trigonal ZnHgSe₂ (#156) | DFT (PBEsol) | V/N: 26 Å^3/atom
monoclinic TiHfY₂O₇ (#8), biaxial ε∥ = +1%, (100) plane | DFT (PBEsol) | longest Hf bond length in the first coordination shell: 1.999 Å | out-of-plane strain normal to (100): -0.992 %